Calculated properties

1. hexagonal LaCoSi3O9 (P-6c2, no. 188): r2SCAN density ρ 4.18 g cm⁻³, decomposition energy (negative if stable) 101 meV/atom, cohesive energy 6.25 eV atom⁻¹
2. Mn2SbO6 (Cm): r2SCAN+U density ρ 5.37 g cm⁻³
3. TbNiAl (P-62m): r2SCAN density ρ 7.51 g cm⁻³, decomposition energy (negative if stable) 6 meV/atom, total density of states (TDOS) at EF 0.75 per eV per atom
4. trigonal Co2PtCu (P-3m1, no. 164): r2SCAN density ρ 12.72 g cm⁻³, decomposition energy (negative if stable) 52 meV/atom, cohesive energy 4.84 eV atom⁻¹, total density of states (TDOS) at EF 0.69 per eV per atom
5. LiAc2TaO6 (R-3): r2SCAN density ρ 9.22 g cm⁻³, decomposition energy (negative if stable) -23 meV/atom, cohesive energy 6.75 eV atom⁻¹
6. hexagonal YNiCd (P-62m, no. 189): r2SCAN density ρ 7.28 g cm⁻³, cohesive energy 3.63 eV atom⁻¹, total density of states (TDOS) at EF 0.819 per eV per atom
7. rhombohedral RbKAl2Ge2 (R3m, no. 160): r2SCAN density ρ 2.69 g cm⁻³, decomposition energy (negative if stable) 102 meV/atom, cohesive energy 2.91 eV atom⁻¹
8. hexagonal Y3Rh2ZnSn3 (P-62m, no. 189): r2SCAN density ρ 7.67 g cm⁻³, decomposition energy (negative if stable) 69 meV/atom, cohesive energy 4.61 eV atom⁻¹, total density of states (TDOS) at EF 0.37 per eV per atom
9. monoclinic Cs2SiSe3 (C2/m, no. 12): r2SCAN+rVV10 density ρ 4.06 g cm⁻³, decomposition energy (negative if stable) -34 meV/atom, cohesive energy 3.60 eV atom⁻¹
10. tetragonal Mo2B (I4/mcm, no. 140): r2SCAN density ρ 9.24 g cm⁻³, decomposition energy (negative if stable) 24 meV/atom, cohesive energy 6.14 eV atom⁻¹, total density of states (TDOS) at EF 0.66 per eV per atom [experiment: density 9.2 g/cm³ (tetragonal, 298 K)]
11. tetragonal ThNI (P4/nmm, no. 129): rev-vdW-DF2 density ρ 7.96 g cm⁻³, decomposition energy (negative if stable) -338 meV/atom
12. orthorhombic TbNi2B5C (Amm2, no. 38): PBEsol density ρ 7.20 g cm⁻³, total density of states (TDOS) at EF 0.31 per eV per atom
13. trigonal K2PbCl6 (P-31m, no. 162): r2SCAN+rVV10 density ρ 2.75 g cm⁻³, cohesive energy 2.95 eV atom⁻¹
14. tetragonal Y2O2BrCl (P4mm, no. 99): r2SCAN density ρ 4.61 g cm⁻³, decomposition energy (negative if stable) 17 meV/atom, cohesive energy 6.08 eV atom⁻¹
15. ScOs2SiC (Cmcm): r2SCAN density ρ 10.70 g cm⁻³, cohesive energy 6.98 eV atom⁻¹, total density of states (TDOS) at EF 0.436 per eV per atom
16. cubic MgNi6Sb (Fm-3m, no. 225): r2SCAN density ρ 8.55 g cm⁻³, decomposition energy (negative if stable) 79 meV/atom, cohesive energy 4.11 eV atom⁻¹, total density of states (TDOS) at EF 0.62 per eV per atom
17. tetragonal ReAl2 (I4/mmm, no. 139): r2SCAN density ρ 9.27 g cm⁻³, decomposition energy (negative if stable) 74 meV/atom, cohesive energy 5.16 eV atom⁻¹, total density of states (TDOS) at EF 0.44 per eV per atom
18. rock-salt ZnS: r2SCAN density ρ 4.99 g cm⁻³, decomposition energy (negative if stable) 311 meV/atom, cohesive energy 2.88 eV atom⁻¹ [experiment: ZnS (phase not stated): density 4.079 g/cm³ (300 K), cohesive energy 602 kJ/mol (heats of formation)]
19. monoclinic NbIO6 (P21/c, no. 14): r2SCAN+D4 density ρ 5.28 g cm⁻³, decomposition energy (negative if stable) 37 meV/atom
20. trigonal PbBiTcO7 (P-3, no. 147): r2SCAN+rVV10 density ρ 6.24 g cm⁻³, decomposition energy (negative if stable) 55 meV/atom, cohesive energy 4.53 eV atom⁻¹
21. trigonal BaLa2Au3Ge3 (P3m1, no. 156): PBE density ρ 8.78 g cm⁻³, cohesive energy 4.23 eV atom⁻¹, total density of states (TDOS) at EF 0.41 per eV per atom
22. hexagonal CsScO2 (P63/mmc, no. 194): r2SCAN+rVV10 density ρ 5.47 g cm⁻³, decomposition energy (negative if stable) 77 meV/atom, cohesive energy 5.56 eV atom⁻¹
23. Cs2PbB6O12 (R-3): r2SCAN+rVV10 density ρ 4.30 g cm⁻³, cohesive energy 6.02 eV atom⁻¹
24. orthorhombic LaYPd2 (Amm2, no. 38): PBEsol density ρ 7.94 g cm⁻³, total density of states (TDOS) at EF 0.64 per eV per atom
25. cation-ordered wurtzite Zn3WN4: r2SCAN density ρ 7.43 g cm⁻³, decomposition energy (negative if stable) -188 meV/atom, cohesive energy 4.36 eV atom⁻¹
26. RbSnBr3 (P4/mbm): r2SCAN+rVV10 density ρ 4.02 g cm⁻³, decomposition energy (negative if stable) 38 meV/atom, cohesive energy 3.05 eV atom⁻¹
27. orthorhombic LiY2Ru (Amm2, no. 38): r2SCAN+rVV10 density ρ 5.46 g cm⁻³, decomposition energy (negative if stable) 183 meV/atom, cohesive energy 4.30 eV atom⁻¹, total density of states (TDOS) at EF 0.61 per eV per atom
28. orthorhombic KAu3Sn3 (Pmmn, no. 59): r2SCAN density ρ 9.62 g cm⁻³, decomposition energy (negative if stable) -9 meV/atom, cohesive energy 3.26 eV atom⁻¹, total density of states (TDOS) at EF 0.35 per eV per atom
29. Ag2PdCl4 (Cmce): r2SCAN+rVV10 density ρ 4.82 g cm⁻³, decomposition energy (negative if stable) 14 meV/atom, cohesive energy 2.97 eV atom⁻¹
30. monoclinic TaSbO5 (Cc, no. 9): r2SCAN density ρ 7.72 g cm⁻³, decomposition energy (negative if stable) -18 meV/atom, cohesive energy 5.80 eV atom⁻¹
31. 1T-NiTe2 (P-3m1, no. 164): r2SCAN density ρ 7.43 g cm⁻³, cohesive energy 3.29 eV atom⁻¹, total density of states (TDOS) at EF 0.51 per eV per atom [experiment: density 7.575 g/cm³ (hexagonal, 300 K)]
32. tetragonal PbSnF8 (P4/mmm, no. 123): r2SCAN+rVV10 density ρ 5.92 g cm⁻³, decomposition energy (negative if stable) 33 meV/atom, cohesive energy 3.72 eV atom⁻¹